rev-vdW-DF2 predicts that the reaction SiH3N(CH3)2* → N(CH3)2* + SiH3* on Si-terminated TaSi2(10-12) precovered with 3.9 N(CH3)2 per nm² (slab cell with a surface area of 1.53 nm²) (remark: the barrier may be far too high, as the path may not begin at the reactant's lowest pose; the layer rearranges into a higher form than its reference, and a lower one may exist; a lower path, on which other bonds change too, may exist) has a d_TS(N-Si), breaking bond of 2.64 Å, a ν‡ (magnitude of the imaginary frequency, fixed slab) of 186 cm-1, a net QTAIM charge on the adsorbate in the transition state of -1.20 e and a ZPE correction to E_a,fwd of -0.07 eV.